Calculated properties

WC run on LaSc2Ga3 (P4/mmm, tetragonal), (001) biaxial strain, ε = +0.8% finished: average DOS within approximately ±0.2 eV of the Fermi level = 0.529 states/eV per atom
rMGGAC run on Ca2Au3Si (R-3m, rhombohedral) finished: average DOS within approximately ±0.2 eV of the Fermi level = 0.360 states/eV per atom
HSE run on MoZn5 (Cmmm, orthorhombic) finished: average DOS within approximately ±0.2 eV of the Fermi level = 0.270 states/eV per atom
HSE run on Hf2BSe MAX phase, at the lattice parameters of Hf2CSe finished: average DOS within approximately ±0.2 eV of the Fermi level = 0.314 states/eV per atom
optB86b-vdW run on HfGaZn (Imma) finished: average DOS within approximately ±0.2 eV of the Fermi level = 0.571 states/eV per atom
HSE run on ScSnTe (P4/nmm, tetragonal) finished: average DOS within approximately ±0.2 eV of the Fermi level = 0.348 states/eV per atom
HSE run on TaSnSi2CGe3 (Cm, monoclinic) finished: average DOS within approximately ±0.2 eV of the Fermi level = 0.252 states/eV per atom
AM05 run on CsBiN (C2/m, monoclinic), (010) biaxial strain, ε = +1% finished: average DOS within approximately ±0.2 eV of the Fermi level = 0.604 states/eV per atom
r²SCAN run on W2VSi2Ge (Cmmm, orthorhombic) finished: average DOS within approximately ±0.2 eV of the Fermi level = 0.636 states/eV per atom, direction-averaged ωp = 6.508 eV, ρ0λ averaged over transport directions = 7.621 10⁻¹⁶ Ω m²
GGA-PBEsol run on Ag3Cu2In (P-6m2, hexagonal) finished: average DOS within approximately ±0.2 eV of the Fermi level = 0.238 states/eV per atom, direction-averaged ωp = 7.165 eV, basal-plane Drude plasma energy ħω_p = 7.076 eV, Drude plasma energy ħω_p along the c axis = 7.340 eV, ρ0λ averaged over transport directions = 10.88 10⁻¹⁶ Ω m², bulk resistivity × MFP, basal plane = 10.41 10⁻¹⁶ Ω m²
HSE run on VMo (Cmm2, orthorhombic), at the lattice parameters of NbMo finished: average DOS within approximately ±0.2 eV of the Fermi level = 0.857 states/eV per atom
DFT-LDA run on MgLaNi2P2 (P-3m1, trigonal), (11-20) biaxial strain, ε = -1% finished: average DOS within approximately ±0.2 eV of the Fermi level = 0.450 states/eV per atom, energy relative to the unstrained structure = 2.335 meV atom⁻¹, ⟨σ∥⟩ (tension positive) = -2.517 GPa
LDA (VWN) run on LaNiSi2 (R-3m), on the lattice of SrNiSi2 finished: average DOS within approximately ±0.2 eV of the Fermi level = 0.420 states/eV per atom, mean Fermi speed = 5.437 10⁵ m/s
WC run on Hf2RhAu (P4/mmm, tetragonal) finished: average DOS within approximately ±0.2 eV of the Fermi level = 0.838 states/eV per atom, mean Fermi speed = 4.535 10⁵ m/s
r²SCAN run on ditantalum silicide (P-3m1, trigonal), -3% (10-10) biaxial strain, out-of-plane dimension fixed finished: average DOS within approximately ±0.2 eV of the Fermi level = 0.360 states/eV per atom, mean Fermi speed = 5.680 10⁵ m/s, energy relative to the unstrained structure = 43.38 meV atom⁻¹, ⟨σ∥⟩ (tension positive) = -14.17 GPa
optB88-vdW+U+SOC run on Nd2AuZnSi2 (P-6m2, hexagonal), external pressure of 6 GPa finished: average DOS within approximately ±0.2 eV of the Fermi level = 0.623 states/eV per atom, largest atomic spin magnetic moment = 2.895 μB, magnitude of the largest atomic orbital magnetic moment = 1.359 μB
SG4 run on Ni5BiTe2 (I4/mmm, tetragonal) finished: average DOS within approximately ±0.2 eV of the Fermi level = 0.740 states/eV per atom
r²SCAN run on Au3BiTe4 (C2/m) finished: average DOS within approximately ±0.2 eV of the Fermi level = 0.308 states/eV per atom
r2SCAN+SOC run on NbPdCu4 (F-43m, cubic) finished: average DOS within approximately ±0.2 eV of the Fermi level = 0.622 states/eV per atom
HISS run on MgAl5 (P-62m, hexagonal) (remark: doubtful) finished: average DOS within approximately ±0.2 eV of the Fermi level = 0.376 states/eV per atom
GGA-PBEsol run on MgY2ScN (P4/mmm, tetragonal) finished: average DOS within approximately ±0.2 eV of the Fermi level = 0.718 states/eV per atom, Hill shear modulus = 57.38 GPa, Hill-averaged Young's modulus = 139.6 GPa, elastic constant C11 = 154.0 GPa, elastic constant C12 = 26.43 GPa, elastic constant C13 = 56.01 GPa
HSE03 run on MgSn (Pm-3m) finished: average DOS within approximately ±0.2 eV of the Fermi level = 0.413 states/eV per atom
r2SCAN+SOC run on RuRhPt2Al4 (P4mm, tetragonal) finished: average DOS within approximately ±0.2 eV of the Fermi level = 0.274 states/eV per atom
SG4 run on BaNi2Cu3 (P6/mmm) finished: average DOS within approximately ±0.2 eV of the Fermi level = 0.478 states/eV per atom
r²SCAN run on TiMo2Ru (I4/mmm, tetragonal), at the lattice parameters of TiTa2Ru finished: average DOS within approximately ±0.2 eV of the Fermi level = 0.533 states/eV per atom
TPSS run on B2 LiPd, +3% (111) biaxial strain, out-of-plane dimension fixed finished: average DOS within approximately ±0.2 eV of the Fermi level = 0.351 states/eV per atom, mean Fermi speed = 7.481 10⁵ m/s, energy relative to the unstrained structure = 10.80 meV atom⁻¹, ⟨σ∥⟩ (tension positive) = 5.127 GPa
rVV10 run on TiPt2Se5Te (Cm) finished: average DOS within approximately ±0.2 eV of the Fermi level = 0.219 states/eV per atom
SCAN+rVV10 run on Au2Te2Se (C2/m, monoclinic) finished: average DOS within approximately ±0.2 eV of the Fermi level = 0.447 states/eV per atom
DFT-LDA run on T′-lanthanum copper oxide (I4/mmm, tetragonal), (001) biaxial strain, ε = -2% finished: average DOS within approximately ±0.2 eV of the Fermi level = 0.130 states/eV per atom
HISS run on MoSi (P4/nmm, tetragonal) finished: average DOS within approximately ±0.2 eV of the Fermi level = 0.206 states/eV per atom, mean Fermi speed = 6.231 10⁵ m/s
DFT-LDA run on TaZr2Mn (Immm, orthorhombic) finished: average DOS within approximately ±0.2 eV of the Fermi level = 0.976 states/eV per atom, mean Fermi speed = 3.663 10⁵ m/s
optB86b-vdW run on YPd2Al (P6_3/mmc, hexagonal) finished: average DOS within approximately ±0.2 eV of the Fermi level = 0.561 states/eV per atom